Task: estimate the DFT (r2SCAN) result for K4Au3I (R-3m, no. 166).
Answer: conduction-band density-of-states effective mass 1.1 m_e, Nc at room temperature 3e+19 per cm³, energy separation to the next conduction band 0.90 eV, effective mass of holes 0.37 m_e, hole DOS effective mass 0.35 m_e and effective density of states in the valence band at room temperature 5.3e+18 per cm³

Q: What does DFT (r2SCAN) give for Ca3TaO6 (R-3, no. 148)?
A: The second-order elastic constant C11 is 179 GPa, the second-order elastic constant C12 is 77.8 GPa, the second-order elastic constant C13 is 83.3 GPa, the second-order elastic constant C33 is 145 GPa, the second-order elastic constant C44 is 31.8 GPa and the second-order elastic constant C14 is 1.6 GPa.

Q: What does r2SCAN+U give for BaLa2CuO5 (I4cm)?
A: The hull distance is 50 meV atom⁻¹ and the mass density is 6.73 g/cm3.

Task: estimate the DFT (r2SCAN) result for Ta2NbAu (P4/mmm, no. 123).
Answer: interband part of Im ε(ω) at a photon energy of 0.5 eV 93, interband part of Im ε(ω) at a photon energy of 0.75 eV 50, interband part of Im ε(ω) at a photon energy of 1 eV 36, interband part of Im ε(ω) at a photon energy of 1.25 eV 37, interband part of Im ε(ω) at a photon energy of 1.5 eV 30 and interband part of Im ε(ω) at a photon energy of 2 eV 21